Calculated properties

1. C14 Laves phase KNa2 (10-10) surface, film thickness 6.3 Å: PET-OMAD-S (machine-learned potential) surface energy 0.1 J/m²
2. tetragonal Sr2Mg5Si3 [P4mm], neutral Si vacancy (site 2 of 3), calculated in a cell of 30 atoms: r2SCAN maximum host-atom displacement Δr_max 0.089 Å
3. tetragonal AgBiF4 (110) surface [I4_1md], film thickness 10.8 Å: LDA EA 4.1 eV
4. tetragonal Au2Cu (001) surface [I4/mmm], film thickness 22.9 Å: PBEsol work function φ 5.1 eV
5. tetragonal Ta4FeZn (101) surface [P4/mcc], film thickness 7.8 Å: HSE06 (remark: doubtful: it includes the strain energy of another functional's geometry) surface energy 2.7 J/m²
6. tetragonal AgCuIn2Se4 [I-42m]: HLE16 hole conductivity effective mass (directional harmonic mean) 0.362 m0
7. monoclinic CsAgTeS3 [P2_1/c]: PBEsol+D3(BJ) calculated width of the largest electronic gap close to EF 1.834 eV, calculated energy of the lowest unoccupied state relative to the highest occupied state 1.834 eV; vs experimental value: CsAgTeS3 (β-KAgTeS3 type): band gap 2.4 eV
8. rhombohedral Hf2C [R-3m]: PBEsol mean atomic volume 16 Å3/atom
9. Sc5Cu4Al, (101) surface slab, approximately 13 Å thick, {510} in cubic notation: PBEsol average DOS within approximately ±0.2 eV of the Fermi level 0.835 states/eV per atom
10. orthorhombic FeNi2 (001) surface [Cmcm], film thickness 8.7 Å: HSE06 (remark: doubtful: the cells may be in different spin or electronic states, so their differences needn't come from the stated change) average DOS within approximately ±0.2 eV of the Fermi level 0.204 states/eV per atom, degree of spin polarisation around EF -10.00 %, largest on-site spin moment 3.371 μB
11. cubic K2LiGaF6 [Fm-3m], Zn replacing Ga, sublattice concentration 1/4: HSE06 (remark: doubtful: the run may have ended in a false, metastable or unconverged electronic or spin state) calculated width of the largest electronic gap close to EF 7.358 eV, calculated energy of the lowest unoccupied state relative to the highest occupied state 1.014 eV
12. orthorhombic AgNiPtO4 [Imma], neutral Ni vacancy, calculated in a cell of 28 atoms: HSE06 average DOS within approximately ±0.4 eV of the Fermi level 0.117 states/eV per atom, degree of spin polarisation around EF -83.31 %, total magnetization of the cell 6 μB, largest on-site spin moment 1.125 μB